BaF2(111), reaction Ba(PMe3)* + 2 F* → Ba vacancy + BaF2(PMe3)(g) at a top Ba atom (originally bonded to 7 F), 1.48 nm² cell
functional: ωB97M-V//r2SCAN+rVV10
remark: not checked against measurements
etch product desorption energy: 6.17 eV

fluorinated m-ZrO2(-111) with 18.0 F/nm², reaction Zr(Me2amd)* + 3 F* → Zr vacancy + ZrF3(Me2amd)(g) (Me2amd = N,N'-dimethylacetamidinate) at a top Zr atom (originally bonded to 6 F; already out on the surface, 6.4 Å from its lattice site), in a rebuilt form of the surface, 1.33 nm² cell
functional: r2SCAN+rVV10
remark: not checked against measurements; includes a rearrangement of the surface; the surface has many rebuilt forms, and lower ones may exist; the surface is metastable, as it has a lower form
etch product desorption energy: 3.03 eV